We ran DFT (r2SCAN) on MnGa (space group I4/mmm, no. 139) and found that its Drude plasma frequency is 4.70 eV, its RMS Fermi velocity is 4.55 ×10⁵ m/s, its ρ·λ is 10.9 ×10⁻¹⁶ Ω m², its minimum plasma energy ħω_p is 3.52 eV, its ω_p,max is 5.19 eV and its product of resistivity and electron mean free path along the most favourable axis is 9.04 ×10⁻¹⁶ Ω m².
We ran r2SCAN+U+rVV10 on KMoBr₆ (space group C2/c, no. 15) and found that its Drude plasma frequency is 0.48 eV, its RMS Fermi velocity is 2.11 ×10⁵ m/s, its ρ·λ is 493 ×10⁻¹⁶ Ω m², its minimum plasma energy ħω_p is 0.06 eV, its ω_p,max is 0.70 eV and its product of resistivity and electron mean free path along the most favourable axis is 243 ×10⁻¹⁶ Ω m².
When Gd₂FeCo₂ (space group Immm, no. 71) is calculated with DFT (r2SCAN), the Drude plasma frequency is 3.58 eV, the RMS Fermi velocity is 3.64 ×10⁵ m/s, the ρ·λ is 15.9 ×10⁻¹⁶ Ω m², the minimum plasma energy ħω_p is 2.88 eV, the ω_p,max is 3.90 eV and the product of resistivity and electron mean free path along the most favourable axis is 13.4 ×10⁻¹⁶ Ω m².
We ran DFT (r2SCAN) on CaZn₁₃ (space group Fm3̄c, no. 226) and found that its Drude plasma frequency is 3.63 eV, its RMS Fermi velocity is 7.02 ×10⁵ m/s and its ρ·λ is 28.9 ×10⁻¹⁶ Ω m².
When V2FeIr9 (space group P4/mmm) is calculated with DFT (r2SCAN), the Drude plasma frequency is 3.84 eV, the RMS Fermi velocity is 3.47 ×10⁵ m/s, the ρ·λ is 13.8 ×10⁻¹⁶ Ω m², the minimum plasma energy ħω_p is 3.56 eV, the ω_p,max is 3.97 eV and the product of resistivity and electron mean free path along the most favourable axis is 12.4 ×10⁻¹⁶ Ω m².
When SrCu₆Al₆ (space group Immm, no. 71) is calculated with DFT (r2SCAN), the Drude plasma frequency is 5.03 eV, the RMS Fermi velocity is 7.16 ×10⁵ m/s, the ρ·λ is 14.6 ×10⁻¹⁶ Ω m², the minimum plasma energy ħω_p is 4.55 eV, the ω_p,max is 5.80 eV and the product of resistivity and electron mean free path along the most favourable axis is 11.3 ×10⁻¹⁶ Ω m².
When BaGeSb (space group P6̄m2, no. 187) is calculated with r2SCAN+rVV10, the Drude plasma frequency is 4.48 eV, the RMS Fermi velocity is 7.77 ×10⁵ m/s, the ρ·λ is 19.8 ×10⁻¹⁶ Ω m², the minimum plasma energy ħω_p is 3.69 eV, the ω_p,max is 4.83 eV and the product of resistivity and electron mean free path along the most favourable axis is 17.7 ×10⁻¹⁶ Ω m².
We ran DFT (r2SCAN) on HfCoNi₂ (space group P4/mmm, no. 123) and found that its Drude plasma frequency is 3.42 eV, its RMS Fermi velocity is 3.19 ×10⁵ m/s, its ρ·λ is 20.2 ×10⁻¹⁶ Ω m², its minimum plasma energy ħω_p is 3.30 eV, its ω_p,max is 3.64 eV and its product of resistivity and electron mean free path along the most favourable axis is 14.9 ×10⁻¹⁶ Ω m².